First-principles data

monoclinic Ba2Cu(AsO4)2 [C2/m] by HSE06 hybrid DFT → calculated E_gap 4.2 eV
rhombohedral CaAg3Te3 [R-3] by r2SCAN+rVV10 → partial DOS of Ag 4d states at EF per eV and Ag atom 0.19, partial DOS of Ca 3d states at EF per eV and Ca atom 0.16, partial DOS of Te 5s states at EF per eV and Te atom 0.008, partial DOS of Te 5p states at EF per eV and Te atom 0.84
triclinic MoO2Te [P-1] by r2SCAN+U → unsigned on-site spin magnetic moment (Mo, w/ SOC) 1.79 μB
cubic Rb2GeCl6 [Fm-3m] by r2SCAN meta-GGA → r2SCAN band gap without spin-orbit coupling 2.36 eV